{"compound": "bare tungsten(110)", "system": "WCl5 adsorbed on a full inhibitor layer of bis(dimethylamino)dimethylsilane (bound by SiMe2(NMe2)2 → SiC4H12N* + C2H6N*; 1.3 per nm²), less one molecule per cell,, lateral cell area: 1.48 nm²", "method": "r2SCAN+rVV10", "closest approach of the molecule's Cl to any surface W atom [Å]": 2.45, "minimum adsorbate–surface W–W distance [Å]": 2.65, "Δz of the precursor's W from the undisturbed layer's top heavy atom, positive above it [Å]": -1.5, "adsorbate net charge from Bader analysis [e]": -1.90}